DFT results

compound  symmetry  case  theory  remark  result
interstitial Ru in amorphous WO3  -  average of the lowest-energy sites of the cells  PBEsol on r2SCAN geometries  not checked against measurements; a learned potential made the glass; charge or spin leaves the guest in some cells; this method may prefer other sites  double donor level (+2/+1) above E_v 2.15 eV
galena (lead sulfide)  Fm-3m  W_i defect  r2SCAN+rVV10 with HSE06 band edges  a lower state may be missing; spin-orbit coupling matters here, and is left out; less sure for a partly filled d or f shell; a charge may not be stable; an unsure finite-size correction; this method missed its lab check  transition level (+6/+5) above E_v 0.07 eV; transition level (+6/+5) below E_c 0.73 eV
α-quartz GeO2  P3121  Li on Ge's site  HSE06  a charge may not be stable; the host's gap may be too narrow  donor level (+1/0) above E_v 2.53 eV; donor level (+1/0) below E_c 3.05 eV; acceptor level (0/-1) above E_v 2.64 eV; acceptor level (0/-1) below E_c 2.95 eV
α-AlF3  R-3c  C on F's site  r2SCAN with HSE06 band edges  an unsure finite-size correction; the host's gap may be too narrow  transition level (+5/+3) above E_v 2.53 eV; transition level (+5/+3) below E_c 7.98 eV
cubic yttrium oxide  -  Sb_Y defect, Y site with O coordination number 6 and average bond distance 2.28 Å, supercell moment 1 μB for charge -1, 0 μB for charge -2  HSE06  one charge is never the lowest (negative U)  double acceptor level (-1/-2) above E_v 4.20 eV; double acceptor level (-1/-2) below E_c 1.45 eV
tetragonal lead titanate  P4mm  K_Pb defect  DD-RSH-CAM  a charge may not be stable; this method missed its lab check  transition level (+1/-1) above E_v 0.05 eV; transition level (+1/-1) below E_c 3.81 eV
tetragonal BaTiO3  P4mm  Br on O's site, on the 1b site with 2 Ti neighbours at a mean 2.05 Å  DD-RSH-CAM  the perfect host is probably unstable at 0 K; this method missed its lab check  donor level (+1/0) above E_v 3.50 eV; donor level (+1/0) below E_c 0.82 eV
rutile tin dioxide  P42/mnm  nearest-neighbor Sb_Sn–Ga_Sn pair, lowest formation energy configuration for each q  DD-r2SCAN  the pair may not be bound; its two charges lie on unlike sites or axes; not checked against measurements  double donor level (+2/+1) above E_v 0.64 eV; ∂(ε(+2/+1) − E_VBM)/∂P -11 meV/GPa; pressure dependence of the (+2/+1) level depth below E_C, d(E_C − E_T)/dP 65 meV/GPa
zinc blende aluminum phosphide  No. 216  Bi dopant on an Al site  DD-RSH-CAM  spin-orbit coupling matters here, and is left out  double donor level (+2/+1) above E_v 0.90 eV; double donor level (+2/+1) below E_c 1.59 eV; donor level (+1/0) above E_v 1.49 eV; donor level (+1/0) below E_c 1.00 eV
InGaZnO4 (IGZO)  P2/m  nearest-neighbor Zn_Ga–N_O pair, cation-ordered model, O sublattice site surrounded by 2 Ga + 2 Zn at 1.99 Å on average, spin moment 2 μB at charge +2 and 1 μB at charge +1, higher-energy local minimum at charge +2  r²SCAN  one charge is never the lowest (negative U); this method missed its lab check  double donor level (+2/+1) above E_v 0.22 eV; double donor level (+2/+1) below E_c 1.58 eV
theta-Al2O3  C2/m  Si on Al's site next to Si on Al's site, in its lowest form at each charge  r²SCAN  its two charges lie on unlike sites or axes; not checked against measurements  transition level (0/-2) above E_v 5.46 eV; ∂(ε(0/-2) − E_VBM)/∂P 54 meV/GPa; pressure dependence of the (0/-2) level depth below E_C, d(E_C − E_T)/dP -9 meV/GPa
C (carbon)  Fd-3m  nearest-neighbor S_C–S_C pair, lowest formation energy configuration for each q  HSE06  -  double donor level (+2/+1) above E_v 2.80 eV; ∂(ε(+2/+1) − E_VBM)/∂P -13 meV/GPa; pressure dependence of the (+2/+1) level depth below E_C, d(E_C − E_T)/dP 19 meV/GPa